Within r2SCAN, an O atom (bonded to 5 Zn at 1.95 to 2.27 Å) in amorphous Ga-Zn oxide (Ga:Zn = 1:5) (defect-free, quenched sample 7) (remark: such values missed their lab check; a learned potential made the glass; the sign means little, as η is near 1) is found to have a ¹⁷O quadrupolar coupling constant C_Q of -3.21 MHz and an EFG asymmetry parameter η of 0.94.
Within PBEsol, an α-In2Se3-type monolayer of In2SeTe2 (Te-In-Se-In-Te from the bottom) (in a form with sixfold metals and the middle anion off-centre, on its own relaxed lattice) (remark: not checked against measurements; the gap closes away from the polar form, so it's sensitive to the k-mesh) is found to have an E − E_polar of 80.70 meV per 5-atom cell.
A Si atom (in C4H12NO3Si; bonded to H, O and N, and to O of the surface) of the adsorbed product of the step O-SiH2(NEt2)* + O3 → O-SiH(NEt2)(OOOH)* (earlier: SiH2(NEt2)2 binds at O-H and loses NEt2 as HNEt2) on low-cristobalite SiO2 (101) facet terminated by single silanols at 4.9/nm² (0.61 nm⁻² coverage) was studied in HSE06 ΔSCF on r²SCAN+rVV10 geometries (remark: its lab check passed, but had no case like this; the product may have lower forms), where its Si 2p3/2 binding energy (referenced to the vacuum level of the adsorbate-free surface, calibrated to one measured line) equals 107.97 eV and its Si 2p3/2 binding energy shift relative to the substrate peak equals -0.72 eV.
The reaction Cd* + 2 F* + CH3OH(g) → Cd vacancy + CdF(OCH3)(g) + HF(g) at a top Cd atom (originally bonded to 7 F) on (111) CdF2 surface (lateral cell area of 1.50 nm²) was studied in rev-vdW-DF2//r²SCAN+rVV10 (remark: r2SCAN+rVV10 missed its lab check on which materials etch), where its overall energy of reaction per atom etched equals 4.13 eV.
An O atom (bonded to 4 In; to 3 In without the defect; 2.90 Å from the defect) at an O vacancy holding one H (charge -1; as H on metal; the missing O was bonded to 4 In; nearest metals In at 1.9 Å, In at 2.0 Å, In at 2.3 Å, In at 2.9 Å and Zn at 3.7 Å) in amorphous indium-zinc oxide (5:1 In:Zn) was studied in HSE06 on r²SCAN geometries (remark: such values missed their lab check; a learned potential made the glass; it may ionize in a larger cell; metals trap two of the electrons, and in HSE06 such forms are almost never as stable as charge +1), where its ¹⁷O quadrupolar coupling constant C_Q equals 3.76 MHz.
The ligand transfer F* + BBr3 → Br* + BFBr2, which hands Br to a top La atom (originally bonded to 9 F) on LaF3(0001) (1.33 nm² cell) was studied in rev-vdW-DF2//r²SCAN+rVV10 (remark: r2SCAN+rVV10 missed its lab check on barriers; a lower path may exist), where its activation energy from the adsorbed state equals 0.60 eV, its ETS relative to the separated reactants equals -0.57 eV and its transition-state energy relative to the adsorbed products equals 1.24 eV.
The reaction H(g) + F* → HF(g) (abstraction by a radical) at a surface Ge atom on F-covered Ge(111) (1.25 nm² slab cell) was studied in transition-state theory on rev-vdW-DF2//r²SCAN+rVV10 (remark: r2SCAN+rVV10 missed its lab check on barriers), where its common logarithm of the barrier-crossing frequency per free site, in s⁻¹, from the gas at 1 Torr and 300 °C equals 5.4 and its common logarithm of the barrier-crossing frequency per free site, in s⁻¹, from the gas at 1 Torr and 400 °C equals 5.5.
interstitial N in the subsurface of Sc-terminated ScSi(010) (cell axes with c < a < b, N density 1.7 nm⁻², best site 2.15 to 4.3 Å into the slab) was studied in rev-vdW-DF2 (remark: this method missed its lab check on pure metals; run without spin, though it may be magnetic; reference state: run without spin, though it may be magnetic), where its ΔE vs. N(ads) equals -0.21 eV.
Within DD-r²SCAN, S on O's site in rutile SnO2 [P42/mnm] (net spin 1 μB at charge +1 and 0 μB at charge 0) (remark: one charge is never the lowest (negative U); such values missed their lab check) is found to have a FWHM at 0 K of the luminescence from electron capture by a centre of charge +1 of 0.45 eV and a full width at half maximum of the emission band at 0 K for hole capture at charge 0 of 0.44 eV.
Within r²SCAN on r²SCAN+rVV10 geometries, a Ru atom (in a molecule with no bond to the surface; bonded to 10 C) of intact adsorbed (benzene)(1,3-cyclohexadiene)ruthenium on am-Al2O3 with a surface OH concentration of 7.2 per nm² (0.90 nm⁻² coverage) (remark: one small patch, and a learned potential made the glass; the surface is metastable, as it has a lower form) is found to have an initial-state Bader charge of Ru (no core hole) of 0.60 e, a final-state partial charge on Ru from Bader analysis, including the charge of the core hole of 0.32 e and an increase in the adsorbate's Bader electron population with the core hole (an overestimate of the charge transfer) of 0.07.
(Be, Ge)-codoped w-GaN with Be on 25% and Ge on 25% of cation sites (fully relaxed, single Ga24Be12Ge12N48 SQS) was studied in PBEsol (remark: not checked against measurements), where its ε⊥^S (static, E ⊥ c) equals 10.55 and its static dielectric constant along c at fixed strain equals 11.63.
Within r2SCAN, interstitial Ga in a-SiCN:H with 21 at.% H (Fermi energy at midgap) (remark: not checked against measurements; the glass is a bond-switching model; the guest binds to a flaw of the glass in some cells) is found to have an equilibrium charge state of 1 e.